Computed values

Task: estimate the DFT-PBEsol result for La<sub>2</sub>CoNi in P-6m2, no. 187 (4:4 superlattice).
Answer: spin polarization around the Fermi energy -9.55 % and largest on-site spin moment 0.599 μB

Q: What does r2SCAN-L give for a freestanding sheet of GaAlSeS (2L, θ = 180°, Se atop Se)?
A: The theoretical lowest direct band-gap energy E<sub>dir</sub> is 2.334 eV.

Task: estimate the DFT-PBEsol result for Ta<sub>5</sub>Ru in Cmmm, no. 65.
Answer: average DOS within approximately ±0.4 eV of the Fermi level 0.768 states/eV per atom, shear modulus (VRH average) 85.95 GPa, Young's modulus E in the Hill approximation 229.4 GPa, highest phonon frequency at q = 0 for the cell used in the calculation 196.5 cm-1, polycrystalline Poisson's ratio ν (Hill average) 0.334 and polycrystalline P-wave velocity 4.562 km/s

Task: estimate the TASK result for Mg<sub>2</sub>SeS in Pmc2<sub>1</sub>, no. 26 (1:1 superlattice).
Answer: electron band mass 0.30 mₑ

Q: What does DFT-r2SCAN give for VMo<sub>2</sub> in P-3m1, no. 164?
A: The atomic volume is 14.8 Å3/atom.

Task: estimate the PET-MAD-S 1.6 (machine-learned potential) result for CdAlPd<sub>2</sub> in Fm-3m, no. 225.
Answer: E<sub>form</sub> -0.63 eV atom⁻¹

Q: What does PET-OMAD-S (machine-learned potential) give for Nb3V3Ru2 in Amm2 (1 + 1 superlattice)?
A: The atomic volume is 14.7 Å3/atom.

Task: estimate the PBEsol+DMFT result for FeCoNi<sub>2</sub> in P4/mmm, no. 123.
Answer: largest persistent d-electron local moment in the paramagnet 2.297 μB and max. instantaneous d moment 2.611 μB